First-principles data

amorphous InGaZnO4 cooled from the melt at 270 K/ps, O atom (bonded to 1 Ga and 2 Zn; to 2 Ga and 2 Zn without the defect; 3.41 Å from the defect) at an O vacancy holding two H (charge +2; as one H on metal and a hydroxyl; the missing O was bonded to 1 In, 1 Ga and 2 Zn; nearest metals Ga at 1.8 Å, In at 2.1 Å, Zn at 2.4 Å, Zn at 2.5 Å and In at 3.5 Å) | HSE06 on r2SCAN geometries (remark: such values missed their lab check; a learned potential made the glass) | ¹⁷O quadrupole coupling constant (C_Q): -4.49 MHz